According to DFT-HSE06, Ga-site Mg complexed with Ga-site Mn in wurtzite GaN (P63mc) (charge +1, spin 1, about Cs symmetry, nucleus: Mn with 4 N at 1.76 to 1.82 Å, part of the defect and with the most spin) (remark: transition-metal guests' couplings missed their lab check; the orbital term is left out, and may be large) has a ⁵⁵Mn A-tensor principal component (smallest in magnitude) of -49.6 MHz, a manganese-55 hyperfine tensor eigenvalue with the second-largest absolute value of -72.5 MHz, a ⁵⁵Mn principal hyperfine coupling constant (largest in magnitude) of -95.1 MHz and a core-polarisation part of the ⁵⁵Mn Fermi contact term of -272 MHz.